Relaxed structures from a DFT study of these cases:
- trimethylindium adsorbed on a full inhibitor layer of butanethiol (bound by BuSH → C4H9S* + ½ H2; 5.6 per nm²) on bare TiN(100)
- the reaction [C4H9S]* + InMe3 → Me* + [C4H9S]InMe2 (InMe3 = trimethylindium) at a full inhibitor layer of butanethiol (bound by BuSH → C4H9S* + ½ H2; 5.6 per nm²) on bare TiN(100)
- trimethylindium adsorbed on a full inhibitor layer of butanethiol (bound by BuSH → C4H9S* + ½ H2; 5.6 per nm²), less one molecule per cell, on bare TiN(100)
- the reaction [C4H9S]* + InMe3 → Me* + [C4H9S]InMe2 (InMe3 = trimethylindium) at a full inhibitor layer of butanethiol (bound by BuSH → C4H9S* + ½ H2; 5.6 per nm²), less one molecule per cell, on bare TiN(100)
- the reaction InMe3 → InMe2* + Me* (InMe3 = trimethylindium) at a full inhibitor layer of butanethiol (bound by BuSH → C4H9S* + ½ H2; 5.6 per nm²), less one molecule per cell, on bare TiN(100)
- the reaction InMe3 → C3H8In* + H* (by C-H scission, on the surface's metal atoms; InMe3 = trimethylindium) at a full inhibitor layer of butanethiol (bound by BuSH → C4H9S* + ½ H2; 5.6 per nm²), less one molecule per cell, on bare TiN(100)

They can include metastable forms and reference structures, such as a clean host or a free molecule. Learned potentials proposed many of the starting structures, and made any amorphous part.

A slab (C43H99InN80S10Ti80), relaxed in r2SCAN+rVV10 with the first 80 atoms held:
313
Lattice="13.3585 0 0 0 13.3585 0 0 0 30" pbc="T T F"
N 0 0 6
N 6.679 0 6
Ti 4.676 0.668 6
Ti 11.355 0.668 6
N 2.672 1.336 6
N 9.351 1.336 6
Ti 0.668 2.004 6
Ti 7.347 2.004 6
N 5.343 2.672 6
N 12.023 2.672 6
Ti 3.34 3.34 6
Ti 10.019 3.34 6
N 1.336 4.008 6
N 8.015 4.008 6
Ti 6.011 4.676 6
Ti 12.691 4.676 6
N 4.008 5.343 6
N 10.687 5.343 6
Ti 2.004 6.011 6
Ti 8.683 6.011 6
N 0 6.679 6
N 6.679 6.679 6
Ti 4.676 7.347 6
Ti 11.355 7.347 6
N 2.672 8.015 6
N 9.351 8.015 6
Ti 0.668 8.683 6
Ti 7.347 8.683 6
N 5.343 9.351 6
N 12.023 9.351 6
Ti 3.34 10.019 6
Ti 10.019 10.019 6
N 1.336 10.687 6
N 8.015 10.687 6
Ti 6.011 11.355 6
Ti 12.691 11.355 6
N 4.008 12.023 6
N 10.687 12.023 6
Ti 2.004 12.691 6
Ti 8.683 12.691 6
Ti 0 0 8.112
Ti 6.679 0 8.112
N 4.676 0.668 8.112
N 11.355 0.668 8.112
Ti 2.672 1.336 8.112
Ti 9.351 1.336 8.112
N 0.668 2.004 8.112
N 7.347 2.004 8.112
Ti 5.343 2.672 8.112
Ti 12.023 2.672 8.112
N 3.34 3.34 8.112
N 10.019 3.34 8.112
Ti 1.336 4.008 8.112
Ti 8.015 4.008 8.112
N 6.011 4.676 8.112
N 12.691 4.676 8.112
Ti 4.008 5.343 8.112
Ti 10.687 5.343 8.112
N 2.004 6.011 8.112
N 8.683 6.011 8.112
Ti 0 6.679 8.112
Ti 6.679 6.679 8.112
N 4.676 7.347 8.112
N 11.355 7.347 8.112
Ti 2.672 8.015 8.112
Ti 9.351 8.015 8.112
N 0.668 8.683 8.112
N 7.347 8.683 8.112
Ti 5.343 9.351 8.112
Ti 12.023 9.351 8.112
N 3.34 10.019 8.112
N 10.019 10.019 8.112
Ti 1.336 10.687 8.112
Ti 8.015 10.687 8.112
N 6.011 11.355 8.112
N 12.691 11.355 8.112
Ti 4.008 12.023 8.112
Ti 10.687 12.023 8.112
N 2.004 12.691 8.112
N 8.683 12.691 8.112
Ti 4.661 0.66 10.234
Ti 11.366 0.673 10.223
Ti 0.653 1.996 10.234
Ti 7.359 2.009 10.222
Ti 3.351 3.345 10.222
Ti 10.005 3.332 10.234
Ti 5.997 4.668 10.234
Ti 12.702 4.681 10.222
Ti 1.99 6.004 10.234
Ti 8.695 6.017 10.222
Ti 11.341 7.34 10.234
Ti 4.687 7.353 10.222
Ti 0.68 8.689 10.222
Ti 7.334 8.676 10.234
Ti 3.326 10.011 10.234
Ti 10.03 10.025 10.222
Ti 12.676 11.348 10.235
Ti 6.023 11.36 10.222
Ti 2.015 12.696 10.222
Ti 8.669 12.683 10.235
N 6.673 0.008 10.266
N 2.665 1.344 10.266
N 9.355 1.325 10.269
N 5.347 2.661 10.268
N 12.016 2.68 10.266
N 1.339 3.997 10.268
N 8.009 4.016 10.265
N 10.691 5.333 10.268
N 4.001 5.352 10.266
N 6.683 6.669 10.268
N 13.352 6.688 10.266
N 2.676 8.005 10.268
N 9.345 8.024 10.266
N 12.026 9.341 10.269
N 5.337 9.359 10.266
N 1.33 10.695 10.266
N 8.019 10.676 10.269
N 4.011 12.012 10.269
N 10.68 12.031 10.267
N 0.004 13.348 10.269
N 4.606 0.635 12.292
N 11.413 0.697 12.258
N 0.599 1.971 12.292
N 7.406 2.033 12.257
N 9.95 3.307 12.292
N 3.398 3.369 12.257
N 5.942 4.643 12.291
N 12.749 4.705 12.256
N 1.934 5.979 12.291
N 8.743 6.042 12.256
N 11.286 7.315 12.293
N 4.735 7.377 12.257
N 0.727 8.713 12.255
N 7.279 8.651 12.294
N 3.272 9.987 12.294
N 10.077 10.049 12.257
N 12.622 11.323 12.294
N 6.07 11.384 12.256
N 2.063 12.72 12.255
N 8.615 12.658 12.293
Ti 6.671 0.021 12.374
Ti 9.365 1.313 12.372
Ti 2.663 1.358 12.374
Ti 5.357 2.649 12.37
Ti 12.014 2.693 12.374
Ti 1.349 3.985 12.37
Ti 8.008 4.028 12.372
Ti 10.701 5.322 12.371
Ti 3.999 5.365 12.372
Ti 6.693 6.657 12.368
Ti 13.35 6.701 12.373
Ti 2.686 7.993 12.37
Ti 9.343 8.037 12.375
Ti 12.037 9.329 12.371
Ti 5.336 9.372 12.375
Ti 1.328 10.709 12.375
Ti 8.029 10.664 12.371
Ti 4.022 11.999 12.37
Ti 10.678 12.045 12.376
Ti 0.014 13.336 12.371
S 10.271 0.081 14.517
S 6.262 1.409 14.513
S 2.254 2.752 14.512
S 11.607 4.091 14.512
S 7.603 5.414 14.506
S 3.586 6.756 14.511
S 12.949 8.099 14.508
S 8.944 9.429 14.516
S 4.937 10.757 14.515
S 0.928 12.104 14.512
H 4.081 0.587 15.149
H 5.424 4.581 15.129
H 1.399 5.949 15.15
H 0.07 1.946 15.159
H 9.427 3.281 15.169
H 10.773 7.285 15.175
H 6.771 8.605 15.177
H 2.761 9.938 15.169
H 12.108 11.29 15.167
H 8.092 12.624 15.17
C 5.033 0.736 15.672
C 1.025 2.087 15.677
C 10.383 3.429 15.685
C 6.372 4.735 15.657
C 2.352 6.09 15.671
C 11.732 7.431 15.685
C 7.729 8.751 15.689
C 3.717 10.084 15.684
C 13.064 11.437 15.683
C 9.046 12.773 15.687
H 1.379 1.098 15.976
H 10.741 2.443 15.99
H 6.733 3.752 15.966
H 2.705 5.101 15.971
H 12.093 6.445 15.984
H 8.093 7.763 15.982
H 4.077 9.096 15.981
H 0.065 10.451 15.985
H 9.406 11.787 15.99
H 5.392 13.108 15.975
H 4.434 2.603 16.543
H 5.768 6.607 16.514
H 1.747 7.953 16.549
H 8.457 1.287 16.555
H 0.439 3.956 16.553
H 9.798 5.304 16.55
H 11.148 9.301 16.56
H 7.136 10.61 16.584
H 3.129 11.95 16.565
H 12.476 13.309 16.554
C 8.879 0.333 16.888
C 4.855 1.649 16.876
C 0.864 3.003 16.881
C 10.221 4.351 16.884
C 6.185 5.654 16.853
C 2.187 7.005 16.875
C 11.579 8.35 16.887
C 7.568 9.656 16.901
C 3.553 10.995 16.891
C 12.9 12.355 16.885
H 9.867 0.554 17.309
H 5.84 1.868 17.307
H 1.855 3.223 17.295
H 11.211 4.573 17.298
H 7.166 5.873 17.292
H 3.178 7.242 17.28
H 12.574 8.576 17.291
H 8.558 9.879 17.316
H 4.543 11.214 17.31
H 0.531 12.576 17.303
H 2.978 0.82 17.52
H 4.305 4.813 17.488
H 12.358 2.171 17.561
H 8.354 3.527 17.567
H 0.337 6.157 17.571
H 9.723 7.522 17.594
H 5.709 8.808 17.572
H 1.686 10.16 17.557
H 11.033 11.524 17.555
H 7.008 12.862 17.553
C 3.964 1.032 17.949
C 5.286 5.043 17.92
C 13.351 2.39 17.971
C 9.347 3.747 17.977
C 1.332 6.382 17.973
C 10.722 7.74 17.99
C 6.701 9.026 17.986
C 2.676 10.378 17.974
C 12.024 11.742 17.971
C 7.996 13.084 17.973
H 4.379 0.063 18.245
H 5.706 4.086 18.246
H 0.415 1.424 18.268
H 9.767 2.782 18.28
H 1.764 5.417 18.26
H 11.147 6.773 18.282
H 7.131 8.058 18.267
H 3.097 9.411 18.27
H 12.445 10.776 18.268
H 8.417 12.121 18.281
H 11.448 0.24 18.945
H 7.423 1.596 18.923
H 3.401 2.891 18.927
H 12.781 4.249 18.944
H 8.771 5.612 18.94
H 4.655 6.909 18.86
H 0.761 8.233 18.96
H 10.159 9.598 18.968
H 6.124 10.868 18.984
H 2.093 12.23 18.952
C 5.108 5.951 19.127
C 7.846 0.625 19.194
C 3.813 1.911 19.183
C 13.214 3.279 19.2
C 9.213 4.646 19.199
C 1.2 7.263 19.208
C 10.606 8.632 19.219
C 6.562 9.896 19.227
C 2.531 11.262 19.206
C 11.881 12.628 19.201
H 10.19 4.848 19.646
H 6.091 6.187 19.557
H 8.814 0.812 19.666
H 4.779 2.075 19.668
H 0.83 3.468 19.659
H 2.176 7.454 19.662
H 11.59 8.83 19.652
H 7.535 10.08 19.689
H 3.503 11.454 19.668
H 12.853 12.815 19.665
H 7.191 0.175 19.944
H 3.148 1.452 19.918
H 4.471 5.486 19.885
H 12.574 2.817 19.955
H 8.587 4.185 19.966
H 0.569 6.793 19.965
H 9.99 8.167 19.991
H 5.924 9.421 19.977
H 1.892 10.792 19.957
H 11.238 12.163 19.951
H 6.446 3.341 20.733
H 7.784 7.573 20.82
H 8.843 6.467 21.707
C 6.416 3.568 21.801
C 7.91 7.028 21.758
In 6.199 5.716 22.051
H 4.126 7.519 22.134
H 5.583 3.021 22.242
H 7.349 3.21 22.24
H 3.474 5.899 22.454
H 7.978 7.765 22.559
C 4.302 6.579 22.66
H 4.307 6.794 23.73

A slab (C43H99InN80S10Ti80), relaxed in r2SCAN+rVV10 with the first 80 atoms held:
313
Lattice="13.3585 0 0 0 13.3585 0 0 0 30" pbc="T T F"
N 0 0 6
N 6.679 0 6
Ti 4.676 0.668 6
Ti 11.355 0.668 6
N 2.672 1.336 6
N 9.351 1.336 6
Ti 0.668 2.004 6
Ti 7.347 2.004 6
N 5.343 2.672 6
N 12.023 2.672 6
Ti 3.34 3.34 6
Ti 10.019 3.34 6
N 1.336 4.008 6
N 8.015 4.008 6
Ti 6.011 4.676 6
Ti 12.691 4.676 6
N 4.008 5.343 6
N 10.687 5.343 6
Ti 2.004 6.011 6
Ti 8.683 6.011 6
N 0 6.679 6
N 6.679 6.679 6
Ti 4.676 7.347 6
Ti 11.355 7.347 6
N 2.672 8.015 6
N 9.351 8.015 6
Ti 0.668 8.683 6
Ti 7.347 8.683 6
N 5.343 9.351 6
N 12.023 9.351 6
Ti 3.34 10.019 6
Ti 10.019 10.019 6
N 1.336 10.687 6
N 8.015 10.687 6
Ti 6.011 11.355 6
Ti 12.691 11.355 6
N 4.008 12.023 6
N 10.687 12.023 6
Ti 2.004 12.691 6
Ti 8.683 12.691 6
Ti 0 0 8.112
Ti 6.679 0 8.112
N 4.676 0.668 8.112
N 11.355 0.668 8.112
Ti 2.672 1.336 8.112
Ti 9.351 1.336 8.112
N 0.668 2.004 8.112
N 7.347 2.004 8.112
Ti 5.343 2.672 8.112
Ti 12.023 2.672 8.112
N 3.34 3.34 8.112
N 10.019 3.34 8.112
Ti 1.336 4.008 8.112
Ti 8.015 4.008 8.112
N 6.011 4.676 8.112
N 12.691 4.676 8.112
Ti 4.008 5.343 8.112
Ti 10.687 5.343 8.112
N 2.004 6.011 8.112
N 8.683 6.011 8.112
Ti 0 6.679 8.112
Ti 6.679 6.679 8.112
N 4.676 7.347 8.112
N 11.355 7.347 8.112
Ti 2.672 8.015 8.112
Ti 9.351 8.015 8.112
N 0.668 8.683 8.112
N 7.347 8.683 8.112
Ti 5.343 9.351 8.112
Ti 12.023 9.351 8.112
N 3.34 10.019 8.112
N 10.019 10.019 8.112
Ti 1.336 10.687 8.112
Ti 8.015 10.687 8.112
N 6.011 11.355 8.112
N 12.691 11.355 8.112
Ti 4.008 12.023 8.112
Ti 10.687 12.023 8.112
N 2.004 12.691 8.112
N 8.683 12.691 8.112
Ti 4.663 0.661 10.236
Ti 11.366 0.673 10.226
Ti 0.655 1.997 10.236
Ti 7.358 2.009 10.225
Ti 3.35 3.345 10.225
Ti 10.006 3.333 10.236
Ti 5.998 4.669 10.236
Ti 12.702 4.681 10.225
Ti 1.991 6.005 10.236
Ti 8.695 6.017 10.225
Ti 11.342 7.341 10.236
Ti 4.687 7.353 10.225
Ti 0.679 8.689 10.225
Ti 7.335 8.677 10.236
Ti 3.327 10.013 10.236
Ti 10.03 10.025 10.226
Ti 12.678 11.348 10.236
Ti 6.023 11.36 10.226
Ti 2.015 12.696 10.226
Ti 8.67 12.684 10.236
N 6.673 0.008 10.267
N 2.666 1.344 10.267
N 9.354 1.327 10.269
N 5.347 2.662 10.269
N 12.017 2.679 10.267
N 1.339 3.998 10.268
N 8.009 4.015 10.266
N 10.69 5.334 10.268
N 4.001 5.351 10.266
N 6.683 6.67 10.268
N 13.352 6.687 10.266
N 2.675 8.006 10.268
N 9.345 8.023 10.266
N 12.026 9.342 10.269
N 5.338 9.359 10.267
N 1.33 10.695 10.267
N 8.018 10.678 10.269
N 4.011 12.014 10.269
N 10.681 12.03 10.267
N 0.003 13.349 10.269
N 4.608 0.637 12.293
N 11.413 0.698 12.261
N 0.601 1.972 12.293
N 7.406 2.034 12.26
N 9.952 3.308 12.293
N 3.398 3.37 12.259
N 5.944 4.644 12.292
N 12.749 4.706 12.26
N 1.936 5.98 12.291
N 8.743 6.042 12.259
N 11.287 7.316 12.292
N 4.735 7.377 12.26
N 0.727 8.714 12.259
N 7.281 8.652 12.293
N 3.273 9.988 12.294
N 10.077 10.049 12.26
N 12.624 11.323 12.294
N 6.07 11.385 12.26
N 2.063 12.721 12.259
N 8.616 12.659 12.293
Ti 6.671 0.023 12.376
Ti 9.365 1.313 12.372
Ti 2.663 1.359 12.376
Ti 5.357 2.649 12.37
Ti 12.014 2.695 12.376
Ti 1.35 3.985 12.371
Ti 8.007 4.03 12.373
Ti 10.701 5.321 12.371
Ti 3.998 5.367 12.374
Ti 6.694 6.657 12.368
Ti 13.35 6.702 12.375
Ti 2.686 7.994 12.37
Ti 9.343 8.038 12.376
Ti 12.037 9.329 12.371
Ti 5.335 9.374 12.376
Ti 1.328 10.71 12.377
Ti 8.029 10.664 12.371
Ti 4.022 12 12.371
Ti 10.678 12.046 12.377
Ti 0.014 13.336 12.371
S 10.274 0.079 14.52
S 6.266 1.415 14.518
S 2.26 2.753 14.518
S 11.608 4.089 14.518
S 7.601 5.421 14.509
S 3.585 6.761 14.514
S 12.944 8.097 14.513
S 8.942 9.43 14.519
S 4.936 10.765 14.519
S 0.929 12.103 14.517
H 5.416 4.604 15.14
H 4.086 0.603 15.177
H 0.08 1.941 15.176
H 9.427 3.276 15.167
H 1.397 5.956 15.157
H 10.764 7.288 15.178
H 6.767 8.613 15.186
H 2.759 9.952 15.182
H 12.11 11.289 15.179
H 8.094 12.624 15.177
C 5.043 0.748 15.69
C 1.037 2.086 15.69
C 10.381 3.424 15.686
C 6.366 4.753 15.664
C 2.352 6.097 15.676
C 11.724 7.43 15.688
C 7.727 8.757 15.696
C 3.717 10.096 15.693
C 13.068 11.435 15.691
C 9.051 12.77 15.691
H 1.395 1.099 15.99
H 10.738 2.438 15.991
H 6.722 3.768 15.975
H 2.703 5.108 15.978
H 12.081 6.442 15.986
H 8.088 7.769 15.99
H 4.076 9.109 15.991
H 0.069 10.449 15.992
H 9.41 11.783 15.992
H 5.401 13.119 15.991
H 5.774 6.63 16.517
H 1.755 7.965 16.549
H 8.469 1.283 16.564
H 4.457 2.618 16.562
H 0.457 3.958 16.563
H 9.798 5.299 16.551
H 11.145 9.3 16.567
H 7.141 10.622 16.582
H 3.131 11.963 16.575
H 12.487 13.307 16.565
C 8.887 0.327 16.895
C 4.882 1.665 16.894
C 0.874 3.002 16.893
C 10.209 4.342 16.887
C 6.188 5.676 16.859
C 2.186 7.014 16.878
C 11.571 8.346 16.893
C 7.568 9.667 16.905
C 3.558 11.009 16.9
C 12.906 12.351 16.895
H 9.876 0.543 17.317
H 5.872 1.885 17.311
H 1.863 3.216 17.316
H 11.194 4.554 17.32
H 7.171 5.893 17.293
H 3.176 7.245 17.289
H 12.564 8.566 17.302
H 8.558 9.885 17.322
H 4.549 11.23 17.314
H 0.538 12.567 17.315
H 8.327 3.518 17.521
H 4.306 4.849 17.5
H 3.012 0.842 17.568
H 12.357 2.184 17.553
H 0.328 6.176 17.565
H 9.707 7.525 17.587
H 5.705 8.822 17.569
H 1.695 10.174 17.575
H 11.034 11.528 17.558
H 7.012 12.865 17.556
C 5.289 5.072 17.929
C 4.005 1.055 17.982
C 13.347 2.393 17.975
C 9.309 3.735 17.958
C 1.321 6.4 17.972
C 10.705 7.736 17.99
C 6.692 9.047 17.989
C 2.687 10.391 17.988
C 12.024 11.74 17.978
C 8.003 13.078 17.978
H 4.422 0.087 18.278
H 0.401 1.423 18.272
H 9.721 2.769 18.267
H 5.704 4.112 18.254
H 1.748 5.435 18.268
H 11.123 6.766 18.28
H 7.122 8.084 18.288
H 3.11 9.423 18.279
H 12.44 10.771 18.274
H 8.416 12.109 18.277
H 7.44 1.583 18.947
H 12.785 4.254 18.949
H 8.727 5.602 18.912
H 4.686 6.945 18.874
H 0.74 8.254 18.946
H 11.457 0.24 18.953
H 3.442 2.916 18.957
H 10.149 9.594 18.972
H 6.105 10.902 18.958
H 2.115 12.242 18.973
C 5.12 5.979 19.14
C 7.859 0.607 19.207
C 3.87 1.943 19.213
C 13.205 3.278 19.206
C 9.142 4.627 19.181
C 1.186 7.289 19.201
C 10.586 8.623 19.222
C 6.538 9.933 19.219
C 2.549 11.271 19.223
C 11.882 12.624 19.209
H 6.106 6.184 19.581
H 2.163 7.491 19.649
H 8.83 0.783 19.678
H 4.844 2.124 19.677
H 0.818 3.454 19.676
H 10.102 4.807 19.671
H 11.569 8.811 19.664
H 7.506 10.122 19.691
H 3.523 11.455 19.684
H 12.854 12.803 19.678
H 8.474 4.171 19.916
H 4.469 5.512 19.885
H 7.204 0.151 19.953
H 3.226 1.482 19.966
H 12.553 2.819 19.952
H 0.559 6.822 19.964
H 9.96 8.16 19.987
H 5.889 9.467 19.965
H 1.91 10.801 19.974
H 11.232 12.161 19.956
H 7.788 7.91 21.065
H 8.598 6.372 21.436
H 6.299 3.562 21.489
H 3.41 7.246 21.727
C 7.874 7.103 21.795
In 5.919 6.206 22.13
H 4.668 3.739 22.168
C 5.71 4.045 22.272
H 4.467 8.558 22.282
C 4.203 7.51 22.428
H 8.25 7.536 22.725
H 6.079 3.687 23.235
H 3.804 7.39 23.438

A slab (C43H99InN80S10Ti80), relaxed in r2SCAN+rVV10 with the first 80 atoms held:
313
Lattice="13.3585 0 0 0 13.3585 0 0 0 30" pbc="T T F"
N 0 0 6
N 6.679 0 6
Ti 4.676 0.668 6
Ti 11.355 0.668 6
N 2.672 1.336 6
N 9.351 1.336 6
Ti 0.668 2.004 6
Ti 7.347 2.004 6
N 5.343 2.672 6
N 12.023 2.672 6
Ti 3.34 3.34 6
Ti 10.019 3.34 6
N 1.336 4.008 6
N 8.015 4.008 6
Ti 6.011 4.676 6
Ti 12.691 4.676 6
N 4.008 5.343 6
N 10.687 5.343 6
Ti 2.004 6.011 6
Ti 8.683 6.011 6
N 0 6.679 6
N 6.679 6.679 6
Ti 4.676 7.347 6
Ti 11.355 7.347 6
N 2.672 8.015 6
N 9.351 8.015 6
Ti 0.668 8.683 6
Ti 7.347 8.683 6
N 5.343 9.351 6
N 12.023 9.351 6
Ti 3.34 10.019 6
Ti 10.019 10.019 6
N 1.336 10.687 6
N 8.015 10.687 6
Ti 6.011 11.355 6
Ti 12.691 11.355 6
N 4.008 12.023 6
N 10.687 12.023 6
Ti 2.004 12.691 6
Ti 8.683 12.691 6
Ti 0 0 8.112
Ti 6.679 0 8.112
N 4.676 0.668 8.112
N 11.355 0.668 8.112
Ti 2.672 1.336 8.112
Ti 9.351 1.336 8.112
N 0.668 2.004 8.112
N 7.347 2.004 8.112
Ti 5.343 2.672 8.112
Ti 12.023 2.672 8.112
N 3.34 3.34 8.112
N 10.019 3.34 8.112
Ti 1.336 4.008 8.112
Ti 8.015 4.008 8.112
N 6.011 4.676 8.112
N 12.691 4.676 8.112
Ti 4.008 5.343 8.112
Ti 10.687 5.343 8.112
N 2.004 6.011 8.112
N 8.683 6.011 8.112
Ti 0 6.679 8.112
Ti 6.679 6.679 8.112
N 4.676 7.347 8.112
N 11.355 7.347 8.112
Ti 2.672 8.015 8.112
Ti 9.351 8.015 8.112
N 0.668 8.683 8.112
N 7.347 8.683 8.112
Ti 5.343 9.351 8.112
Ti 12.023 9.351 8.112
N 3.34 10.019 8.112
N 10.019 10.019 8.112
Ti 1.336 10.687 8.112
Ti 8.015 10.687 8.112
N 6.011 11.355 8.112
N 12.691 11.355 8.112
Ti 4.008 12.023 8.112
Ti 10.687 12.023 8.112
N 2.004 12.691 8.112
N 8.683 12.691 8.112
Ti 4.663 0.652 10.226
Ti 11.372 0.654 10.236
Ti 7.35 2.001 10.208
Ti 3.313 3.33 10.229
N 1.325 4.003 10.24
Ti 12.683 4.649 10.246
Ti 5.997 4.681 10.225
N 10.687 5.339 10.249
Ti 1.986 6.014 10.221
Ti 8.685 6.013 10.217
Ti 11.338 7.349 10.218
Ti 4.675 7.358 10.214
Ti 0.681 8.702 10.213
Ti 7.33 8.675 10.235
Ti 3.331 10.02 10.232
Ti 10.042 10.037 10.225
Ti 6.032 11.374 10.219
Ti 12.68 11.352 10.237
Ti 2.017 12.699 10.226
Ti 8.692 12.673 10.229
N 6.687 0.005 10.258
N 2.671 1.338 10.263
N 9.357 1.331 10.261
Ti 0.667 1.991 10.276
N 5.336 2.669 10.255
N 12.023 2.658 10.275
Ti 10.032 3.336 10.263
N 8.013 4.012 10.262
N 3.993 5.348 10.263
N 6.676 6.671 10.261
N 13.345 6.683 10.257
N 2.672 8.014 10.259
N 9.341 8.027 10.259
N 12.028 9.346 10.259
N 5.337 9.363 10.269
N 1.336 10.696 10.273
N 8.023 10.673 10.27
N 4.017 12.013 10.283
N 10.689 12.024 10.252
N 0.01 13.348 10.291
N 7.367 2.046 12.237
N 6.09 11.392 12.231
N 2.068 12.709 12.237
N 11.368 0.645 12.292
N 4.696 0.653 12.29
Ti 9.334 1.324 12.282
Ti 5.332 2.67 12.267
N 3.337 3.371 12.304
Ti 1.328 4.001 12.3
N 5.924 4.647 12.263
Ti 10.69 5.34 12.306
Ti 3.978 5.381 12.328
N 1.95 6.014 12.252
N 8.723 6.047 12.258
Ti 13.335 6.713 12.292
N 11.303 7.343 12.261
N 4.713 7.364 12.258
N 7.257 8.639 12.267
N 0.721 8.692 12.252
N 3.281 9.992 12.301
N 10.075 10.04 12.264
N 12.65 11.315 12.278
N 8.676 12.662 12.302
N 0.681 1.971 12.404
Ti 11.986 2.636 12.441
N 9.993 3.332 12.395
Ti 8.005 4.025 12.366
N 12.677 4.682 12.351
Ti 6.683 6.639 12.364
Ti 2.677 7.997 12.398
Ti 9.338 8.02 12.359
Ti 12.044 9.345 12.394
Ti 5.329 9.362 12.374
Ti 1.348 10.688 12.42
Ti 8.033 10.658 12.364
Ti 4.043 12.015 12.407
Ti 0.033 13.316 12.387
Ti 6.7 0.02 12.45
Ti 2.695 1.334 12.515
Ti 10.673 12.026 12.52
H 1.005 3.316 14.248
H 1.461 5.125 14.193
H 10.715 4.624 14.39
H 11.412 6.325 14.397
S 7.505 5.314 14.493
S 8.852 9.288 14.469
S 5.075 10.842 14.486
S 7.01 1.035 14.634
S 3.588 7.052 14.607
S 12.935 8.425 14.569
S 1.131 11.994 14.551
S 3.392 1.383 14.794
C 1.299 4.224 14.784
S 10.697 12.598 14.805
S 11.939 2.272 14.97
H 5.26 4.521 14.963
C 11.077 5.471 14.985
H 6.674 8.426 15.112
H 2.225 3.989 15.3
H 9.791 3.286 15.52
C 6.192 4.607 15.535
H 2.977 10.152 15.45
H 9.738 1.524 15.598
H 10.251 5.78 15.624
C 7.646 8.536 15.609
H 12.554 11.024 15.577
H 1.16 1.732 15.718
H 10.856 7.82 15.669
H 8.652 11.715 15.697
H 6.508 3.595 15.795
H 1.475 6.731 15.757
H 8.014 7.531 15.824
C 3.992 10.288 15.834
C 10.33 2.399 15.861
C 11.721 8.424 15.93
C 0.205 11.237 15.923
H 5.407 13.14 15.853
In 12.828 4.522 15.964
H 11.362 9.451 16
C 6.373 0.205 16.116
C 2.121 1.386 16.1
C 2.523 6.669 16.056
H 4.369 9.307 16.121
H 0.697 10.283 16.133
C 9.66 11.84 16.094
H 1.991 0.332 16.332
H 2.742 5.636 16.327
H 10.046 10.839 16.288
H 7.04 12.745 16.399
H 5.51 6.404 16.484
H 7.067 10.314 16.672
H 3.579 12.206 16.729
C 6.003 5.473 16.773
H 5.494 1.964 16.919
C 7.53 9.345 16.892
H 13.019 13.054 16.939
C 4.026 11.248 17.02
H 8.381 4.093 17.089
H 2.35 8.553 17.055
H 9.099 0.228 17.2
C 6.231 1.221 17.234
H 2.446 3.219 17.21
H 6.988 5.751 17.156
H 12.7 6.98 17.187
C 0.168 12.108 17.165
C 2.768 7.566 17.257
C 12.304 7.996 17.26
H 8.535 9.551 17.269
H 5.069 11.457 17.277
H 7.172 1.764 17.358
C 2.524 2.137 17.361
C 10.649 2.466 17.351
H 3.844 7.701 17.405
C 9.664 12.668 17.368
H 11.335 3.291 17.509
H 13.154 8.639 17.513
H 1.187 12.361 17.466
H 11.204 1.568 17.631
H 3.572 1.934 17.599
H 4.201 4.594 17.572
H 5.738 8.4 17.61
H 10.689 12.969 17.601
C 5.236 4.77 17.884
H 5.674 3.782 18.037
C 6.743 8.623 17.979
H 2.281 10.463 18.001
H 11.837 11.1 18.044
C 8.812 4.042 18.09
C 13.042 4.57 18.145
H 9.523 4.869 18.182
H 10.501 7.28 18.189
H 7.213 7.655 18.175
C 3.326 10.674 18.246
H 0.6 1.875 18.284
H 8.771 1.9 18.277
C 9.5 2.708 18.321
H 10.724 9.013 18.3
C 12.848 11.404 18.335
H 8.06 11.606 18.328
H 0.642 4.987 18.434
H 1.088 6.858 18.375
C 11.256 8.056 18.369
H 4.793 0.207 18.455
C 1.653 1.725 18.543
C 2.157 6.992 18.531
H 3.781 9.709 18.479
C 5.809 0.595 18.558
H 12.972 3.57 18.566
H 12.243 5.177 18.576
H 0.029 10.477 18.556
C 9.081 11.919 18.561
H 1.761 0.65 18.7
H 2.569 5.99 18.698
H 9.648 10.993 18.716
H 8.007 4.207 18.809
H 6.442 13.084 18.766
H 4.885 6.55 19.083
H 6.19 10.385 19.124
C 5.267 5.535 19.201
H 9.914 2.677 19.336
C 6.649 9.406 19.281
H 2.946 12.532 19.318
H 12.32 13.226 19.393
C 3.385 11.547 19.491
H 5.18 2.396 19.597
H 6.29 5.616 19.578
C 12.801 12.264 19.591
C 5.868 1.56 19.735
H 1.958 3.54 19.695
H 1.858 8.804 19.69
H 7.639 9.571 19.714
H 8.458 0.263 19.756
C 2.001 2.457 19.83
C 2.354 7.836 19.783
C 11.844 7.909 19.766
H 4.414 11.703 19.822
C 9.08 12.731 19.848
H 6.87 1.981 19.854
H 12.38 6.964 19.877
H 4.667 5.039 19.968
H 3.411 8.025 19.989
H 12.554 8.714 19.973
H 6.047 8.872 20.02
H 0.451 12.474 19.956
H 10.088 13.061 20.11
H 3.011 2.2 20.159
H 2.839 11.081 20.315
H 12.251 11.77 20.395
H 11.067 7.944 20.532
H 1.313 2.196 20.636
H 5.602 1.062 20.67
H 1.932 7.331 20.654
H 8.692 12.144 20.683
